First-principles data

Compound	Space group	System	Method	Remark	Result
trigonal SiSb$_{4}$Se$_{7}$	P$\bar{3}$m1, #164	keeping the SiSb$_{4}$Te$_{7}$ lattice	HSE	-	calculated lowest direct band-gap energy E$_{dir}$ 0.955 eV
KU2S6	Immm	-	r²SCAN	doubtful: this method may have relaxed the cell to another structure than the given one	V/N 25 Å3/atom
monoclinic Ir$_{4}$Co$_{4}$RhAl$_{3}$	P2/m, #10	-	GGA-PBEsol	-	magnetic moment per atom 0.3 Bohr magnetons per atom
triclinic Pb$_{4}$Sb$_{6}$S$_{13}$	P1, #1	external pressure of 1 GPa	SG4	-	m$_{e}$* 0.32 m_e